Computed values

Y2Sc3Rh2 in C2/c
functional: DFT (r2SCAN)
enthalpy of formation: -0.61 eV per atom

HfCdO3 in R-3
functional: DFT (r2SCAN)
enthalpy of formation: -2.76 eV per atom

Ba3Bi2NbO9 in C2/m
functional: r2SCAN+rVV10
enthalpy of formation: -2.54 eV per atom

Nd2O5C in Cmcm
functional: r2SCAN+rVV10
enthalpy of formation: -3.02 eV per atom

V4CuLi3O12 in C2
functional: r2SCAN+rVV10
enthalpy of formation: -2.40 eV per atom

HgAg2O2 in P4_32_12
functional: HSEsol
enthalpy of formation: -0.16 eV per atom

ZrCu4Si2 in R-3m
functional: DFT (r2SCAN)
enthalpy of formation: -0.35 eV per atom

Ga2Pd2Ca3 in Pbcm
functional: DFT (PBEsol)
enthalpy of formation: -0.71 eV per atom

α-As2Te3 in C2/m
functional: r2SCAN+rVV10
enthalpy of formation: -0.01 eV per atom
measured: formation enthalpy -9 kcal/mol, or -0.0781 eV/atom (298 K)

minrecordite (CaZnC2O6)
functional: DFT (r2SCAN)
enthalpy of formation: -2.00 eV per atom

pilsenite (Bi4Te3) in R-3m
functional: DFT (PBEsol)
enthalpy of formation: -0.17 eV per atom

TiSc in Pbcm
functional: DFT (r2SCAN)
enthalpy of formation: 0.05 eV per atom